Simulation summary

formula; space group; method; result
orthorhombic Cu1 Ga5 Ti6; Cmmm; DFT (r2SCAN); "C44 113 GPa; C55 114 GPa; C66 51.5 GPa"
monoclinic Li4 Mn3 O16 Sn2 Ti3; Cm; r2SCAN+U; "Mn 3d orbital occupancy per atom 5.0; mean energy of the filled manganese 3d states measured from the valence band edge -4.16 eV; Ti 3d orbital occupancy per atom 1.9; mean energy of the filled titanium 3d states measured from the valence band edge -5.22 eV; Sn 5s orbital occupancy per atom 0.6; mean energy of the filled tin 5s states measured from the valence band edge -8.25 eV"
monoclinic K1 Li1 O6 V2; C2/c; r2SCAN shifted to the HSE06 gap; "direct absorption onset at α = 1 μm⁻¹ 4.63 eV; theoretical optical absorption onset relative to Eg 0.06 eV; direct absorption onset at α = 10 μm⁻¹ 4.77 eV; direct optical absorption coefficient α at λ = 589 nm 0.00 per μm; theoretical maximum power conversion efficiency of a 0.5 μm thick solar cell from direct absorption 0.0 %"
tetragonal Al4 Ga4 Mg1; I4/mmm; DFT (r2SCAN); "spectral reflectance R(λ) at 450 nm 91 %; spectral reflectance R(λ) at 550 nm 91 %; spectral reflectance R(λ) at 633 nm 91 %; spectral reflectance R(λ) at 650 nm 90 %"
cubic Dy1 Hg1; Pm-3m; DFT (r2SCAN); DOS at the Fermi level 0.72 per eV per atom
tetragonal Ir6 Mn1 W1; P4/mmm; DFT (r2SCAN); bulk modulus 330 GPa
orthorhombic Al2 Ni1 Tb1; Cmcm; DFT (r2SCAN); "shear elastic modulus 61.8 GPa; elastic modulus 153 GPa; Poisson's ratio (μ) 0.24; mass density 6.34 g/cm³; incompressibility K 95.7 GPa; universal anisotropy 0.47"
tetragonal Co2 Nb2 Pd1; P4/mbm; DFT (r2SCAN); "bare intraband plasma frequency ħω_p 2.83 eV; smallest principal Drude plasma energy ħω_p 2.49 eV; lowest plasmon energy 14.58 eV; solar-weighted absorptance of an optically thick sample 42 %; T_lum (film thickness 10 nm) 16 %; width of the energy range where the principal components of Re ε differ in sign 0.00 eV"
trigonal Ag1 O6 Pt1 Pu1; P-31c; DFT (r2SCAN); "nearest-neighbour Pt–O distance 2.01 Å; nearest-neighbour Pu–O distance 2.04 Å; nearest-neighbour Ag–O distance 2.35 Å"
monoclinic P3 Rh3 Sr1; C2/m; DFT (r2SCAN); average volume per atom 18.4 Å^3/atom
monoclinic In2 Mo1 O10 Te2; P2_1/c; r2SCAN+rVV10; "ratio of bulk to shear moduli (K/G) 2.01; longitudinal sound velocity 4.02 km s⁻¹; transverse wave speed cT 2.20 km s⁻¹; average sound velocity 2.45 km s⁻¹; Debye temperature θD 307 K; minimum lattice thermal conductivity 0.83 W m⁻¹ K⁻¹"
trigonal Cs1 Mo1 O8 S2; P-3; r2SCAN+U; in-plane electron effective mass m*ab 5.5 m_e